DFT results

(101) surface of α-cristobalite SiO2 with a single-silanol density of 4.9 nm⁻², C atom (in C9H24N3Zr; bonded to 2 H, N and C; one of 3 alike) of the adsorbed product of the step O-H* + Zr(NEtMe)4 → O-Zr(NEtMe)3* + HNEtMe, adsorbate coverage of 0.61 per nm² by r2SCAN+rVV10 (remark: the product may have lower forms) → bond length C-H 1.10 Å, bond length C-N 1.45 Å, bond length C-C 1.52 Å, height above the adsorbate-free surface's top heavy atom 2.6 Å